Relaxed structures from a DFT study of Ru substituting for Si at the (103)[010] symmetric tilt grain boundary in C11b MoSi2

They can include metastable forms and reference structures, such as a clean host or a free molecule. Learned potentials proposed many of the starting structures, and made any amorphous part.

A slab (Mo60RuSi119), relaxed in r2SCAN with the first 15 atoms held:
180
Lattice="8.0044 6.1925 0 -8.0044 6.1925 0 0 0 35.27" pbc="T T F"
Si -2.403 2.334 18.648
Si 0.799 2.334 18.648
Mo -4.004 4.343 18.646
Mo -0.802 4.343 18.646
Mo 2.4 4.343 18.646
Mo 5.601 4.343 18.646
Si -5.604 6.364 18.648
Si -2.403 6.364 18.648
Si 0.799 6.364 18.648
Si 4 6.364 18.648
Si 7.202 6.364 18.648
Si -4.004 8.526 18.648
Si -0.802 8.526 18.648
Si 2.4 8.526 18.648
Mo 0.799 10.535 18.646
Si -2.402 3.867 6.497
Si 0.8 3.867 6.497
Si 4.002 3.867 6.497
Si -0.801 10.06 6.497
Si 2.401 10.059 6.497
Mo -0.798 1.835 6.613
Si -7.205 6.068 6.579
Si -4.004 6.068 6.579
Si -0.802 6.068 6.579
Si 2.4 6.068 6.579
Si 5.602 6.068 6.579
Mo -5.6 8.027 6.613
Mo -2.399 8.027 6.613
Mo 0.803 8.027 6.613
Mo 4.005 8.027 6.613
Si -2.401 2.271 8.514
Si 0.8 2.271 8.514
Mo -4.004 4.356 8.53
Mo -0.803 4.356 8.53
Mo 2.399 4.356 8.53
Mo 5.601 4.356 8.53
Si -5.604 6.413 8.541
Si -2.402 6.413 8.541
Si 0.8 6.413 8.541
Si 4.002 6.413 8.541
Si 7.203 6.413 8.541
Si -4.002 8.463 8.514
Si -0.801 8.463 8.514
Si 2.401 8.463 8.514
Mo 0.798 10.548 8.53
Si -5.604 4.768 10.541
Si -2.403 4.768 10.541
Si 0.799 4.768 10.541
Si 4.001 4.768 10.541
Si -0.802 10.96 10.541
Mo 0.799 0.631 10.582
Si -0.802 2.689 10.564
Si 2.4 2.689 10.564
Mo -4.004 6.824 10.582
Mo -0.802 6.824 10.582
Mo 2.4 6.824 10.582
Mo 5.602 6.824 10.582
Si -2.403 8.881 10.564
Si 0.799 8.881 10.564
Si 4.001 8.881 10.564
Si -0.802 1.048 12.57
Mo -2.403 3.104 12.588
Mo 0.799 3.104 12.588
Mo 4.001 3.104 12.588
Si -4.004 5.161 12.594
Si -0.802 5.161 12.594
Si 2.4 5.161 12.594
Si 5.602 5.161 12.594
Si -5.604 7.24 12.57
Si -2.403 7.24 12.57
Si 0.799 7.24 12.57
Si 4.001 7.24 12.57
Mo -0.802 9.297 12.588
Mo 2.4 9.297 12.588
Si 0.799 11.353 12.594
Si 0.799 1.442 14.616
Si -4.004 3.527 14.59
Si -0.802 3.527 14.59
Si 2.4 3.527 14.59
Mo -5.605 5.584 14.612
Mo -2.403 5.584 14.612
Mo 0.799 5.584 14.613
Mo 4 5.584 14.613
Mo 7.202 5.584 14.613
Si -4.004 7.635 14.616
Si -0.802 7.635 14.616
Si 2.4 7.635 14.616
Si 5.601 7.635 14.616
Si -2.403 9.72 14.59
Si 0.799 9.72 14.59
Mo -0.803 1.863 16.628
Mo 2.399 1.863 16.63
Si -2.403 3.919 16.627
Si 0.799 3.919 16.627
Si 4.001 3.919 16.627
Si -7.206 5.997 16.628
Si -4.004 5.997 16.628
Si -0.802 5.997 16.628
Si 2.4 5.997 16.628
Si 5.602 5.997 16.628
Mo -2.403 8.055 16.629
Mo 0.799 8.055 16.63
Mo 4 8.056 16.629
Si -0.802 10.112 16.627
Si 2.4 10.112 16.627
Mo -0.802 1.861 20.658
Mo 2.399 1.863 20.661
Si -2.403 3.919 20.666
Si 0.801 3.92 20.669
Si 4.001 3.919 20.672
Si -7.208 5.996 20.67
Si -4.007 5.999 20.667
Si -0.799 5.999 20.667
Si 2.403 5.996 20.67
Si 5.602 5.997 20.672
Mo -2.403 8.056 20.661
Mo 0.799 8.055 20.661
Mo 4 8.054 20.658
Si -0.802 10.111 20.672
Si 2.397 10.113 20.669
Si 0.796 1.444 22.683
Si -4.007 3.525 22.699
Si -0.799 3.525 22.698
Si 2.401 3.526 22.71
Mo -5.612 5.586 22.679
Mo -2.403 5.586 22.668
Mo 0.806 5.585 22.679
Mo 4.002 5.583 22.688
Mo 7.201 5.583 22.688
Si -4.008 7.637 22.684
Si -0.798 7.637 22.684
Si 2.403 7.636 22.683
Si 5.602 7.631 22.686
Si -2.403 9.717 22.711
Si 0.798 9.719 22.71
Si -0.8 1.05 24.741
Mo -2.403 3.113 24.679
Mo 0.791 3.108 24.691
Mo 3.994 3.115 24.697
Si -4.009 5.179 24.683
Si -0.797 5.179 24.683
Si 2.406 5.171 24.715
Si 5.602 5.155 24.722
Si -2.403 7.248 24.718
Si 3.999 7.243 24.741
Si -5.621 7.256 24.738
Si 0.816 7.256 24.738
Mo -0.795 9.307 24.697
Mo 2.407 9.301 24.691
Si 0.794 11.363 24.716
Si -0.853 2.717 26.725
Si 2.406 2.704 26.746
Si -5.6 4.765 26.729
Si -2.403 4.816 26.712
Si 0.795 4.766 26.728
Mo -4.014 6.812 26.677
Mo -0.792 6.811 26.678
Mo 5.602 6.821 26.74
Si 0.794 8.896 26.747
Si 4.053 8.908 26.725
Mo 0.793 0.663 26.784
Si 4.008 4.728 26.789
Mo 2.407 6.856 26.782
Si -2.403 8.822 26.783
Si -0.809 10.921 26.789
Mo -3.888 4.397 28.627
Mo -0.917 4.401 28.627
Si 0.721 2.45 28.666
Mo 2.358 4.346 28.666
Si 2.478 8.64 28.664
Mo -2.403 10.394 28.677
Mo 0.84 10.538 28.666
Si -2.399 2.285 28.757
Si -5.464 6.324 28.752
Si 0.664 6.326 28.752
Si 4.079 6.308 28.812
Si 7.121 6.308 28.815
Ru -2.407 7.106 28.948
Si -4.234 8.526 28.877
Si -0.574 8.523 28.873

A slab (Mo60RuSi119), relaxed in r2SCAN with the first 15 atoms held:
180
Lattice="8.0044 6.1925 0 -8.0044 6.1925 0 0 0 35.27" pbc="T T F"
Si -2.403 2.334 18.648
Si 0.799 2.334 18.648
Mo -4.004 4.343 18.646
Mo -0.802 4.343 18.646
Mo 2.4 4.343 18.646
Mo 5.601 4.343 18.646
Si -5.604 6.364 18.648
Si -2.403 6.364 18.648
Si 0.799 6.364 18.648
Si 4 6.364 18.648
Si 7.202 6.364 18.648
Si -4.004 8.526 18.648
Si -0.802 8.526 18.648
Si 2.4 8.526 18.648
Mo 0.799 10.535 18.646
Ru -0.808 10.82 6.324
Si -6.979 6.046 6.4
Si 5.371 6.049 6.395
Si -2.327 3.831 6.46
Si 0.72 3.831 6.458
Si 4.141 3.847 6.521
Si -0.798 6.004 6.519
Si 2.265 10.041 6.522
Mo -0.802 1.724 6.595
Si -3.922 6.161 6.606
Si 2.32 6.163 6.604
Mo -5.561 8.059 6.606
Mo -2.286 8.113 6.646
Mo 0.684 8.116 6.646
Mo 3.958 8.061 6.606
Si -2.396 2.25 8.483
Si 0.793 2.251 8.483
Mo -0.801 4.345 8.53
Mo -3.997 4.378 8.49
Mo 2.394 4.378 8.488
Si 7.203 6.345 8.49
Si -5.609 6.418 8.525
Si -2.352 6.431 8.549
Si 0.749 6.432 8.549
Si 4.006 6.418 8.526
Si -3.999 8.481 8.545
Si 2.396 8.481 8.545
Mo 5.592 4.335 8.594
Si -0.801 8.531 8.562
Mo 0.81 10.527 8.593
Si -0.801 2.677 10.547
Si -5.588 4.779 10.535
Si -2.403 4.765 10.532
Si 0.801 4.765 10.532
Si 3.985 4.778 10.534
Mo 0.806 0.637 10.575
Si 2.395 2.692 10.554
Mo -3.995 6.824 10.582
Mo -0.801 6.828 10.593
Mo 2.393 6.824 10.582
Mo 5.596 6.83 10.575
Si -2.408 8.893 10.587
Si 0.805 8.894 10.588
Si 4.007 8.886 10.555
Si -0.801 10.963 10.554
Si -0.801 1.049 12.563
Mo -2.4 3.104 12.583
Mo 0.798 3.104 12.583
Mo 3.994 3.107 12.593
Si -4 5.164 12.592
Si -0.801 5.159 12.589
Si 2.398 5.164 12.592
Si 5.599 5.164 12.591
Si -5.605 7.243 12.564
Si -2.405 7.242 12.576
Si 0.802 7.242 12.576
Si 4.003 7.243 12.564
Mo -0.801 9.3 12.602
Mo 2.408 9.299 12.593
Si 0.803 11.356 12.591
Si 0.799 1.443 14.613
Si -4 3.528 14.589
Si -0.801 3.528 14.586
Si 2.398 3.528 14.589
Mo -5.603 5.586 14.612
Mo -2.402 5.584 14.615
Mo 0.8 5.584 14.615
Mo 4.001 5.586 14.613
Mo 7.203 5.586 14.612
Si -4.005 7.637 14.616
Si -0.801 7.636 14.619
Si 2.403 7.637 14.616
Si 5.603 7.635 14.613
Si -2.405 9.722 14.591
Si 0.803 9.722 14.591
Mo -0.8 1.863 16.63
Mo 2.401 1.864 16.63
Si -2.401 3.919 16.625
Si 0.799 3.919 16.625
Si 4.001 3.92 16.625
Si -7.204 5.998 16.626
Si -4.003 5.997 16.627
Si -0.801 5.997 16.628
Si 2.401 5.997 16.627
Si 5.603 5.997 16.626
Mo -2.402 8.056 16.631
Mo 0.802 8.056 16.631
Mo 4.004 8.056 16.63
Si -0.801 10.112 16.626
Si 2.402 10.112 16.625
Mo -0.805 1.863 20.662
Mo 2.397 1.863 20.661
Si -2.405 3.92 20.668
Si 0.797 3.92 20.668
Si 3.999 3.92 20.668
Si -7.207 5.998 20.668
Si -4.005 5.998 20.668
Si -0.803 5.998 20.668
Si 2.398 5.998 20.668
Si 5.6 5.998 20.668
Mo -2.406 8.055 20.662
Mo 0.796 8.055 20.662
Mo 3.998 8.055 20.662
Si -0.803 10.113 20.668
Si 2.398 10.113 20.668
Si 0.797 1.443 22.682
Si -4.005 3.526 22.705
Si -0.804 3.526 22.704
Si 2.398 3.526 22.704
Mo -5.606 5.585 22.683
Mo -2.405 5.585 22.684
Mo 0.797 5.585 22.684
Mo 3.999 5.585 22.684
Mo 7.201 5.585 22.684
Si -4.005 7.636 22.682
Si -0.804 7.636 22.682
Si 2.398 7.636 22.682
Si 5.6 7.636 22.682
Si -2.404 9.718 22.705
Si 0.797 9.718 22.705
Si -0.804 1.056 24.731
Mo -2.405 3.111 24.691
Mo 0.797 3.111 24.691
Mo 3.999 3.111 24.691
Si -4.005 5.17 24.706
Si -0.804 5.17 24.706
Si 2.398 5.17 24.706
Si 5.6 5.17 24.706
Si -5.606 7.248 24.731
Si -2.404 7.248 24.731
Si 0.797 7.248 24.731
Si 3.999 7.248 24.731
Mo -0.804 9.303 24.691
Mo 2.398 9.303 24.691
Si 0.797 11.362 24.706
Mo 0.796 0.643 26.742
Si -0.803 2.701 26.732
Si 2.399 2.701 26.732
Mo -4.006 6.836 26.742
Mo -0.804 6.836 26.742
Mo 2.397 6.836 26.742
Mo 5.599 6.836 26.742
Si -2.404 8.893 26.732
Si 0.798 8.893 26.732
Si 4 8.893 26.732
Si -5.605 4.751 26.758
Si -2.403 4.751 26.758
Si 0.799 4.751 26.758
Si 4 4.751 26.758
Si -0.802 10.943 26.758
Si -2.404 2.356 28.694
Si 0.797 2.356 28.694
Mo -4.002 4.315 28.659
Mo -0.8 4.315 28.659
Mo 2.402 4.315 28.659
Si -4.005 8.548 28.694
Si -0.804 8.548 28.694
Si 2.398 8.548 28.694
Mo -2.401 10.508 28.659
Mo 0.801 10.508 28.659
Si -5.605 6.348 28.776
Si -2.404 6.348 28.776
Si 0.798 6.348 28.776
Si 4 6.347 28.776
Si 7.202 6.348 28.776

A slab (Mo60RuSi119), relaxed in r2SCAN with the first 15 atoms held:
180
Lattice="8.0044 6.1925 0 -8.0044 6.1925 0 0 0 35.27" pbc="T T F"
Si -2.403 2.334 18.648
Si 0.799 2.334 18.648
Mo -4.004 4.343 18.646
Mo -0.802 4.343 18.646
Mo 2.4 4.343 18.646
Mo 5.601 4.343 18.646
Si -5.604 6.364 18.648
Si -2.403 6.364 18.648
Si 0.799 6.364 18.648
Si 4 6.364 18.648
Si 7.202 6.364 18.648
Si -4.004 8.526 18.648
Si -0.802 8.526 18.648
Si 2.4 8.526 18.648
Mo 0.799 10.535 18.646
Si -2.402 3.868 6.498
Si 0.8 3.868 6.497
Si 4.001 3.868 6.497
Si -0.801 10.06 6.497
Si 2.401 10.06 6.497
Mo -0.798 1.835 6.613
Si -7.206 6.069 6.579
Si -4.004 6.069 6.579
Si -0.802 6.069 6.579
Si 2.4 6.069 6.579
Si 5.602 6.069 6.579
Mo -5.601 8.028 6.613
Mo -2.399 8.028 6.613
Mo 0.803 8.028 6.613
Mo 4.005 8.028 6.613
Si -2.402 2.272 8.515
Si 0.8 2.272 8.515
Mo -4.005 4.356 8.53
Mo -0.803 4.356 8.53
Mo 2.399 4.356 8.53
Mo 5.601 4.356 8.53
Si -5.604 6.414 8.541
Si -2.402 6.414 8.541
Si 0.8 6.414 8.541
Si 4.001 6.414 8.541
Si 7.203 6.414 8.541
Si -4.002 8.464 8.515
Si -0.801 8.464 8.515
Si 2.401 8.464 8.515
Mo 0.798 10.549 8.53
Si -5.604 4.769 10.541
Si -2.403 4.769 10.541
Si 0.799 4.769 10.541
Si 4.001 4.769 10.541
Si -0.802 10.961 10.541
Mo 0.799 0.632 10.582
Si -0.802 2.69 10.564
Si 2.4 2.69 10.564
Mo -4.004 6.824 10.582
Mo -0.802 6.824 10.582
Mo 2.4 6.824 10.582
Mo 5.602 6.824 10.582
Si -2.403 8.882 10.564
Si 0.799 8.882 10.564
Si 4.001 8.882 10.564
Si -0.802 1.048 12.57
Mo -2.403 3.105 12.588
Mo 0.799 3.105 12.588
Mo 4.001 3.105 12.588
Si -4.004 5.161 12.594
Si -0.802 5.161 12.594
Si 2.4 5.161 12.594
Si 5.602 5.161 12.594
Si -5.604 7.241 12.57
Si -2.403 7.241 12.57
Si 0.799 7.241 12.57
Si 4.001 7.241 12.57
Mo -0.802 9.297 12.588
Mo 2.4 9.297 12.588
Si 0.799 11.354 12.594
Si 0.799 1.443 14.617
Si -4.004 3.528 14.59
Si -0.802 3.528 14.59
Si 2.4 3.528 14.59
Mo -5.605 5.584 14.612
Mo -2.403 5.584 14.612
Mo 0.799 5.584 14.612
Mo 4.001 5.584 14.613
Mo 7.202 5.584 14.613
Si -4.004 7.635 14.617
Si -0.802 7.635 14.617
Si 2.4 7.635 14.617
Si 5.601 7.635 14.617
Si -2.403 9.72 14.59
Si 0.799 9.72 14.59
Mo -0.802 1.863 16.629
Mo 2.399 1.863 16.629
Si -2.403 3.92 16.628
Si 0.799 3.92 16.628
Si 4.001 3.92 16.628
Si -7.205 5.997 16.629
Si -4.004 5.997 16.629
Si -0.802 5.997 16.629
Si 2.4 5.997 16.629
Si 5.602 5.997 16.629
Mo -2.403 8.056 16.629
Mo 0.799 8.056 16.629
Mo 4 8.056 16.63
Si -0.802 10.112 16.628
Si 2.4 10.113 16.628
Mo -0.802 1.862 20.658
Mo 2.4 1.863 20.659
Si -2.403 3.919 20.671
Si 0.799 3.919 20.671
Si 4 3.919 20.672
Si -7.208 5.996 20.669
Si -4.004 5.995 20.671
Si -0.8 5.996 20.669
Si 2.4 5.997 20.67
Si 5.6 5.998 20.67
Mo -2.404 8.056 20.659
Mo 0.798 8.055 20.658
Mo 4 8.054 20.66
Si -0.803 10.112 20.671
Si 2.398 10.113 20.671
Si 0.8 1.443 22.685
Si -4.006 3.528 22.709
Si -0.796 3.525 22.71
Si 2.397 3.526 22.707
Mo -5.612 5.585 22.674
Mo -2.397 5.583 22.672
Mo 0.803 5.585 22.682
Mo 3.998 5.586 22.684
Mo 7.198 5.588 22.68
Si -4.004 7.634 22.681
Si -0.803 7.635 22.684
Si 2.397 7.64 22.685
Si 5.6 7.638 22.684
Si -2.402 9.718 22.709
Si 0.792 9.719 22.711
Si -0.809 1.065 24.727
Mo -2.401 3.113 24.693
Mo 0.804 3.107 24.694
Mo 4.002 3.115 24.694
Si -4.005 5.174 24.698
Si -0.794 5.172 24.706
Si 2.399 5.168 24.712
Si 5.599 5.168 24.71
Si -5.61 7.244 24.731
Si -2.39 7.245 24.727
Si 0.805 7.258 24.733
Si 3.991 7.26 24.727
Mo -0.803 9.306 24.69
Mo 2.395 9.305 24.696
Si 0.792 11.366 24.708
Mo 0.777 0.64 26.736
Si -0.783 2.694 26.75
Si -2.388 4.77 26.75
Si 3.988 4.764 26.747
Mo -3.998 6.809 26.659
Mo -0.775 6.832 26.718
Mo 5.588 6.857 26.735
Si 3.996 8.928 26.744
Si 2.479 2.653 26.806
Si 0.822 4.737 26.763
Si -5.62 4.776 26.762
Mo 2.4 6.856 26.762
Si -2.472 8.859 26.784
Si 0.765 8.9 26.766
Si -0.813 10.944 26.756
Mo 5.536 4.338 28.649
Si -2.426 2.385 28.706
Mo -0.775 4.306 28.674
Mo 2.459 4.292 28.659
Mo -3.993 4.414 28.664
Si 7.143 6.375 28.742
Si 2.397 8.608 28.711
Mo 0.763 10.541 28.676
Si 0.905 2.343 28.76
Si -2.216 6.308 28.829
Si 0.825 6.315 28.784
Si 4.003 6.396 28.766
Si -5.638 6.466 28.77
Si -1.02 8.527 28.784
Ru -3.695 8.111 29.021
